Computed values

[rev-vdW-DF2] AgAlTe2 [R3m], on the lattice of AgGaTe2: density of states within about 0.2 eV of the Fermi level = 0.411 states/eV per atom, mean Fermi velocity = 6.123 10⁵ m/s